Calculated properties

baddeleyite (ZrO<sub>2</sub>), O-Ta pair (O<sub>i</sub>–Ta<sub>Zr</sub>), charge 0, spin 1/2, about C1 symmetry, nucleus: Zr with 7 O at 2.06 to 2.30 Å, 3.12 Å from the atom with the most spin | DFT-HSE06 (remark: this charge is never the stable one; the isotropic part is numerically unsure by about 3 MHz; the isotropic part lacks core polarization) | isotropic hyperfine parameter a for zirconium-91: 6.39 MHz